Task: estimate the DFT-r2SCAN result for Aurivillius-phase strontium bismuth tantalate in Cmc2_1 (for T = 300 K).
Answer: frequency at which the normalised accumulated lattice thermal conductivity reaches 50% 117 cm⁻¹ and frequency at which the normalised accumulated lattice thermal conductivity reaches 90% 438 cm⁻¹

Task: estimate the DFT-r2SCAN result for LaMnN2 in Pmmn (for T = 600 K).
Answer: frequency at which the normalised accumulated lattice thermal conductivity reaches 50% 82 cm⁻¹ and frequency at which the normalised accumulated lattice thermal conductivity reaches 90% 369 cm⁻¹

Q: What does DFT-r2SCAN give for zinc selenite (ZnSeO3) in Pbca (for T = 300 K)?
A: The frequency at which the normalised accumulated lattice thermal conductivity reaches 50% is 41 cm⁻¹ and the frequency at which the normalised accumulated lattice thermal conductivity reaches 90% is 109 cm⁻¹.

Task: estimate the DFT-r2SCAN result for Ca3AlP3 in Pnma (for T = 300 K).
Answer: frequency at which the normalised accumulated lattice thermal conductivity reaches 50% 73 cm⁻¹ and frequency at which the normalised accumulated lattice thermal conductivity reaches 90% 192 cm⁻¹

Task: estimate the r2SCAN+rVV10 result for americium oxybromide (AmOBr) in P4/nmm (for T = 300 K).
Answer: frequency at which the normalised accumulated lattice thermal conductivity reaches 50% 56 cm⁻¹ and frequency at which the normalised accumulated lattice thermal conductivity reaches 90% 332 cm⁻¹

Q: What does DFT-r2SCAN give for Zr2ON2 in I4/mmm (for T = 300 K)?
A: The frequency at which the normalised accumulated lattice thermal conductivity reaches 50% is 62 cm⁻¹ and the frequency at which the normalised accumulated lattice thermal conductivity reaches 90% is 275 cm⁻¹.

Q: What does r2SCAN+rVV10 give for Ge2S5 in P-1 (for T = 300 K)?
A: The frequency at which the normalised accumulated lattice thermal conductivity reaches 50% is 25 cm⁻¹ and the frequency at which the normalised accumulated lattice thermal conductivity reaches 90% is 86 cm⁻¹.

Task: estimate the DFT-r2SCAN result for fergusonite YNbO4 in C2/c (at 300 K).
Answer: frequency at which the normalised accumulated lattice thermal conductivity reaches 50% 82 cm⁻¹ and frequency at which the normalised accumulated lattice thermal conductivity reaches 90% 294 cm⁻¹

Q: What does DFT-r2SCAN give for rocksalt titanium carbide in Fm-3m (for T = 600 K)?
A: The frequency at which the normalised accumulated lattice thermal conductivity reaches 50% is 217 cm⁻¹ and the frequency at which the normalised accumulated lattice thermal conductivity reaches 90% is 527 cm⁻¹.

Q: What does DFT-r2SCAN give for double perovskite Ba2MgTeO6 (for T = 300 K)?
A: The frequency at which the normalised accumulated lattice thermal conductivity reaches 50% is 68 cm⁻¹ and the frequency at which the normalised accumulated lattice thermal conductivity reaches 90% is 186 cm⁻¹.

Q: What does DFT-r2SCAN give for K2Sn2O3 in I2_13 (for T = 300 K)?
A: The frequency at which the normalised accumulated lattice thermal conductivity reaches 50% is 30 cm⁻¹ and the frequency at which the normalised accumulated lattice thermal conductivity reaches 90% is 100 cm⁻¹.

Q: What does DFT-r2SCAN give for LaCrSe3 in Pnma (at 600 K)?
A: The frequency at which the normalised accumulated lattice thermal conductivity reaches 50% is 54 cm⁻¹ and the frequency at which the normalised accumulated lattice thermal conductivity reaches 90% is 120 cm⁻¹.

Q: What does DFT-r2SCAN give for YCrOTe2 in C2/m (for T = 300 K)?
A: The frequency at which the normalised accumulated lattice thermal conductivity reaches 50% is 56 cm⁻¹ and the frequency at which the normalised accumulated lattice thermal conductivity reaches 90% is 105 cm⁻¹.

Q: What does DFT-r2SCAN give for CuAl3P2Se2 in P-4m2 (for T = 300 K)?
A: The frequency at which the normalised accumulated lattice thermal conductivity reaches 50% is 51 cm⁻¹ and the frequency at which the normalised accumulated lattice thermal conductivity reaches 90% is 218 cm⁻¹.

Task: estimate the DFT-r2SCAN result for Ba7Ge(BO3)6 in R-3 (for T = 300 K).
Answer: frequency at which the normalised accumulated lattice thermal conductivity reaches 50% 39 cm⁻¹ and frequency at which the normalised accumulated lattice thermal conductivity reaches 90% 131 cm⁻¹

Q: What does DFT-r2SCAN give for magnesium orthogermanate (Mg2GeO4) in Imma (for T = 300 K)?
A: The frequency at which the normalised accumulated lattice thermal conductivity reaches 50% is 85 cm⁻¹ and the frequency at which the normalised accumulated lattice thermal conductivity reaches 90% is 220 cm⁻¹.

Q: What does DFT-r2SCAN give for pyrochlore Pt2In2O7 (for T = 600 K)?
A: The frequency at which the normalised accumulated lattice thermal conductivity reaches 50% is 55 cm⁻¹ and the frequency at which the normalised accumulated lattice thermal conductivity reaches 90% is 151 cm⁻¹.

Q: What does DFT-r2SCAN give for BaLaGaO4 in P212121 (at 300 K)?
A: The frequency at which the normalised accumulated lattice thermal conductivity reaches 50% is 44 cm⁻¹ and the frequency at which the normalised accumulated lattice thermal conductivity reaches 90% is 157 cm⁻¹.

Task: estimate the DFT-r2SCAN result for AlIrF6 in R-3 (at 600 K).
Answer: frequency at which the normalised accumulated lattice thermal conductivity reaches 50% 67 cm⁻¹ and frequency at which the normalised accumulated lattice thermal conductivity reaches 90% 217 cm⁻¹

Q: What does DFT-r2SCAN give for ordered In0.5Al0.5P in I-42d (for T = 300 K)?
A: The frequency at which the normalised accumulated lattice thermal conductivity reaches 50% is 41 cm⁻¹ and the frequency at which the normalised accumulated lattice thermal conductivity reaches 90% is 92 cm⁻¹.

Task: estimate the r2SCAN+U result for h-lithium manganese borate (for T = 300 K).
Answer: frequency at which the normalised accumulated lattice thermal conductivity reaches 50% 75 cm⁻¹ and frequency at which the normalised accumulated lattice thermal conductivity reaches 90% 205 cm⁻¹

Q: What does DFT-r2SCAN give for Dy3CuGeS7 in P6_3 (for T = 600 K)?
A: The frequency at which the normalised accumulated lattice thermal conductivity reaches 50% is 36 cm⁻¹ and the frequency at which the normalised accumulated lattice thermal conductivity reaches 90% is 74 cm⁻¹.

Task: estimate the DFT-r2SCAN result for NaMnSb in P4/nmm (for T = 300 K).
Answer: frequency at which the normalised accumulated lattice thermal conductivity reaches 50% 43 cm⁻¹ and frequency at which the normalised accumulated lattice thermal conductivity reaches 90% 102 cm⁻¹

Q: What does DFT-r2SCAN give for Gd3NiAlS7 in P6_3 (for T = 600 K)?
A: The frequency at which the normalised accumulated lattice thermal conductivity reaches 50% is 35 cm⁻¹ and the frequency at which the normalised accumulated lattice thermal conductivity reaches 90% is 82 cm⁻¹.